- Ir₂PtNiAl₄ [Pm]: optB88-vdW (remark: doubtful: it includes the strain energy of another functional's geometry) energy of formation -0.78 eV/atom